Computed values

Task: estimate the DFT-r2SCAN result for a vacancy on the hafnium sublattice in ordered Hf0.5Zr0.5O2 (Pc) (polar orthorhombic phase, Hf and Zr in alternate (001) planes, charge -4, atom: O with 1 Zr at 1.96 Å and 1 Hf at 1.99 Å, 2.2 Å from the defect).
Answer: Bader charge of O (ground state) -1.22 e and change in the Bader charge of O (from the perfect crystal) 0.10 e

Task: estimate the DFT-r2SCAN result for a nitrogen–hydrogen defect pair (N_O–H_i) in monoclinic zirconium(IV) oxide (charge +2, on the O site with 3 Zr at 2.05 to 2.16 Å, atom: O with 1 N at 1.48 Å and 3 Zr at 2.23 to 2.28 Å, 1.5 Å from the defect).
Answer: Bader charge of O (ground state) -0.91 e and change in the Bader charge of O (from the perfect crystal) 0.39 e

Q: What does r²SCAN on r²SCAN+rVV10 geometries give for an O atom (in C4H12NO3Si; bonded to H and O; accepting 2 H bonds from O, donating an H bond to O) of the adsorbed product of the step O-SiMe2(NMe2)* + O3 → O-SiMe2(NMeCH2-OOOH)* (earlier: SiMe2(NMe2)2 binds at O-H and loses NMe2 as HNMe2) on α-cristobalite SiO2(101) slab with single (Q3) silanols at a coverage of 4.9 nm⁻² (coverage 0.61 per nm²) (remark: the product may have lower forms)?
A: The Bader charge of O (ground state) is -0.66 e.

Q: What does DFT-r2SCAN give for a lithium–magnesium defect pair (Li_Zn–Mg_Zn) in wurtzite zinc monoxide (P6_3mc) (charge -1)?
A: The Bader charge of O (one atom 3.4 Å from the defect's centre) is -1.35 e, the Bader charge of Zn (one atom 3.9 Å from the defect's centre) is 1.26 e and the Bader charge of Zn (mean over 2 atoms 4.6 Å from the defect's centre) is 1.27 e.

Task: estimate the DFT-r2SCAN result for an aluminum–oxygen defect pair (Al_Ga–O_i) in indium gallium zinc oxide (P2/m) (Ga and Zn ordered in rows, charge +2).
Answer: Bader charge of O (one atom 1.2 Å from the defect's centre, the lower in value of 2 sorts there) -0.77 e, Bader charge of O (one atom 1.2 Å from the defect's centre, the higher in value of 2 sorts there) -0.17 e, Bader charge of O (one atom 1.3 Å from the defect's centre) -0.72 e, Bader charge of O (one atom 2.2 Å from the defect's centre) -1.44 e, Bader charge of O (one atom 2.5 Å from the defect's centre) -1.44 e and Bader charge of O (one atom 2.8 Å from the defect's centre) -1.42 e

Q: What does r²SCAN on r²SCAN+rVV10 geometries give for an O atom (in ClMoO2; bonded to Mo, and to Hf of the surface) of the adsorbed product of the step O-H* + MoO2Cl2 → O-MoO2Cl* + HCl on a-HfO2 functionalized with OH at 6.7 groups/nm² (coverage 0.84 per nm²) (remark: one small patch, and a learned potential made the glass; the product may have lower forms)?
A: The Bader charge of O (ground state) is -1.00 e, the Bader charge of O (with the core hole, counting its charge) is -0.65 e and the adsorbate's gain of Bader electrons with the core hole (which overstates the charge transfer) is 0.35.

Q: What does r²SCAN on r²SCAN+rVV10 geometries give for a surface O atom (bonded to 2 H and Al; donating an H bond to Cl, donating an H bond to O; 0.1 Å above the adsorbate-free surface's top heavy atom) beside reacted SiCl4 (split into Cl3Si (on O) and Cl (with no bond to the surface)) on AlN (10-10) face with all top aluminum sites singly occupied by OH and all top nitrogen sites singly occupied by hydrogen (coverage 1.08 per nm²) (remark: the surface is metastable, as it has a lower form; other products may be lower)?
A: The Bader charge of O (ground state) is -1.47 e and the Bader charge of O (with the core hole, counting its charge) is -0.90 e.

Q: What does r²SCAN on r²SCAN+rVV10 geometries give for a surface O atom (bonded to H and 2 Al; donating an H bond to I; 2.4 Å below the adsorbate-free surface's top heavy atom) beside reacted HI (split into I (with no bond to the surface) and H (on O)) on a-Al2O3 functionalized with OH at 7.2 groups/nm² (coverage 0.90 per nm²) (remark: one small patch, and a learned potential made the glass; the surface is metastable, as it has a lower form; other products may be lower)?
A: The Bader charge of O (ground state) is -1.59 e and the Bader charge of O (with the core hole, counting its charge) is -0.96 e.

Task: estimate the r²SCAN on r²SCAN+rVV10 geometries result for an O atom (in ClMoO2; bonded to Mo; one of 2 alike) of the adsorbed product of the step O-H* + MoO2Cl2 → O-MoO2Cl* + HCl on GaAs (110) face with all top gallium sites singly occupied by OH and all top arsenic sites singly occupied by hydrogen (coverage 0.74 per nm²) (remark: the surface is metastable, as it has a lower form; the product may have lower forms; less sure, as electrons probably drifted into a level that the hole pulls down).
Answer: Bader charge of O (with the core hole, counting its charge) -0.57 e and adsorbate's gain of Bader electrons with the core hole (which overstates the charge transfer) 0.35

Task: estimate the r²SCAN on r²SCAN+rVV10 geometries result for an O atom (bonded to H and C, and to Al of the surface) of intact adsorbed EtOH on pristine Al(111) (coverage 0.91 per nm²).
Answer: Bader charge of O (ground state) -1.33 e, Bader charge of O (with the core hole, counting its charge) -1.28 e and adsorbate's gain of Bader electrons with the core hole (which overstates the charge transfer) 0.52

Task: estimate the DFT-r2SCAN result for substitutional zinc on the copper site in cuprite red copper oxide (charge +1, atom: O with 1 Zn at 1.85 Å and 3 Cu at 1.85 Å, 1.9 Å from the defect).
Answer: Bader charge of O (ground state) -1.12 e and change in the Bader charge of O (from the perfect crystal) -0.02 e

Task: estimate the r²SCAN on r²SCAN+rVV10 geometries result for an O atom (in CHO2; bonded to C, and to Al and Ru of the surface) of reacted HCOOH (split into CHO2 (on Al and Ru) and H (on Ru)) on clean RuAl(110) surface (coverage 1.00 per nm²) (remark: other products may be lower).
Answer: Bader charge of O (ground state) -1.30 e, Bader charge of O (with the core hole, counting its charge) -0.82 e and adsorbate's gain of Bader electrons with the core hole (which overstates the charge transfer) 0.66

Task: estimate the r²SCAN on r²SCAN+rVV10 geometries result for an O atom (in O3Ru; bonded to Ru, and to Ir of the surface; one of 2 alike) of reacted RuO4 (split into O3Ru (on Ir) and O (on Ir)) on pristine Ir(111) (coverage 0.98 per nm²) (remark: other products may be lower).
Answer: Bader charge of O (ground state) -0.74 e, Bader charge of O (with the core hole, counting its charge) -0.58 e and adsorbate's gain of Bader electrons with the core hole (which overstates the charge transfer) 0.88

Q: What does r²SCAN on r²SCAN+rVV10 geometries give for an O atom (bonded to C; O-C 1.16 Å; one of 2 alike) of gaseous dicobalt octacarbonyl (Co2(CO)8) (isolated molecule)?
A: The Bader charge of O (ground state) is -1.14 e and the Bader charge of O (with the core hole, counting its charge) is -0.69 e.

Task: estimate the DFT-r2SCAN result for an O atom (bonded to 2 Ta at 2.16 to 2.23 Å and 2 Hf at 2.22 to 2.31 Å; 1.8 Å from the defect's centre; 1.9 Å into the amorphous HfO2 from the electrode's outer plane) at an O vacancy (2.0 Å into the amorphous HfO2 from the electrode's outer plane) in a stack of TaN(001)/a-HfO2/TaN(001) stack with 4.8 extra O atoms per nm² (remark: one small model of the interface; the stack has a lower, rebuilt form; includes a wider rearrangement of the stack; atoms move off their sites; a lower structure may be missing).
Answer: Bader charge of O (ground state) -1.33 e and gain of electrons on the atom with a core hole (in the bands within about 1 eV of the Fermi level) -0.01

Task: estimate the r²SCAN on r²SCAN+rVV10 geometries result for an O atom (in C5H6F3O2; bonded to C, and to Si of the surface; accepting an H bond from O) of reacted trifluoroacetylacetone (enol) (turned into C5H6F3O2 (with H from the slab, on Si)) on dimerized Si(100) (2×1) with a monolayer of H, one on each dimer atom (coverage 0.85 per nm²) (remark: other products may be lower).
Answer: Bader charge of O (ground state) -1.39 e, Bader charge of O (with the core hole, counting its charge) -0.82 e and adsorbate's gain of Bader electrons with the core hole (which overstates the charge transfer) 0.19

Q: What does DFT-r2SCAN give for O substituting for Si at the (110) stacking fault in moly disilicide (I4/mmm) (with a shift of 1/4[1-11])?
A: The Bader charge of O (on the site nearest the fault plane) is -1.50 e, the distance from O to its nearest atom (on the site nearest the fault plane) is 1.661 Å, the Bader charge of O (far from the fault) is -1.41 e, the distance from O to its nearest atom (far from the fault) is 1.748 Å and the relaxation volume (far from the fault) is 0.0 Å³.

Task: estimate the DFT-r2SCAN result for interstitial H next to interstitial H in cubic Y2O3 (Ia-3) (charge 0, atom: O with 1 H at 0.99 Å, 4 Y at 2.36 to 2.64 Å and 1 O at 2.79 Å, 1.0 Å from the defect).
Answer: Bader charge of O (ground state) -1.45 e and change in the Bader charge of O (from the perfect crystal) 0.02 e

Q: What does DFT-r2SCAN give for an aluminum–fluorine defect pair (Al_Ti–F_O) in anatase titanium(IV) oxide (charge 0)?
A: The Bader charge of O (one atom 4.8 Å from the defect's centre) is -1.15 e and the Bader charge of Ti (one atom 5.3 Å from the defect's centre) is 2.32 e.

Task: estimate the DFT-r2SCAN result for an aluminum–vacancy defect pair (Al_Ga–V_Ga) in β-gallium sesquioxide (charge -3, on the Ga site with 4 O at 1.84 to 1.87 Å, atom: O with 3 Ga at 1.89 to 1.94 Å, 2.0 Å from the defect).
Answer: Bader charge of O (ground state) -1.27 e and change in the Bader charge of O (from the perfect crystal) 0.04 e

Task: estimate the r²SCAN on r²SCAN+rVV10 geometries result for an O atom (bonded to H and C; donating an H bond to O) of intact adsorbed CF3COOH on p(2×1)-O/Mo(110) (0.5 ML, threefold hollow) (coverage 0.89 per nm²) (remark: at best metastable, as a reacted form is lower).
Answer: Bader charge of O (ground state) -1.19 e, Bader charge of O (with the core hole, counting its charge) -0.73 e and adsorbate's gain of Bader electrons with the core hole (which overstates the charge transfer) 0.75

Q: What does r²SCAN on r²SCAN+rVV10 geometries give for an O atom (bonded to 3 Co of the surface) of adsorbed atomic O on pristine Co(0001) (coverage 1.19 per nm²)?
A: The Bader charge of O (ground state) is -0.96 e, the Bader charge of O (with the core hole, counting its charge) is -0.71 e, the local spin moment of O (ground state) is 0.19 μB, the local spin moment of O (with the core hole) is 0.10 μB and the adsorbate's gain of Bader electrons with the core hole (which overstates the charge transfer) is 0.74.

Q: What does r²SCAN on r²SCAN+rVV10 geometries give for an O atom (bonded to C, and to Al of the surface) of intact adsorbed HCOOH on bare NiAl(110) (coverage 1.08 per nm²)?
A: The Bader charge of O (ground state) is -1.35 e, the Bader charge of O (with the core hole, counting its charge) is -0.82 e and the adsorbate's gain of Bader electrons with the core hole (which overstates the charge transfer) is 0.54.

Task: estimate the r²SCAN on r²SCAN+rVV10 geometries result for a surface O atom (bonded to 3 Ti; accepting an H bond from F; 0.1 Å below the adsorbate-free surface's top heavy atom) beside reacted ClF3 (split into Cl (on Ti), 2 × F (on Ti) and HF (with H from the slab, with no bond to the surface)) on O-terminated TiN(111) (1 ML of O on the sites of the next N layer, with H on one third of the O atoms) (coverage 1.08 per nm²) (remark: an idealized termination; other products may be lower).
Answer: Bader charge of O (ground state) -1.22 e and Bader charge of O (with the core hole, counting its charge) -0.80 e